First-principles data

## Cr8C7P [No. 5]
mBEEF results
remark: doubtful: it includes the strain energy of another functional's geometry
CrP–CrC mixing energy (Cmcm endmembers as reference): 66.57 meV per atom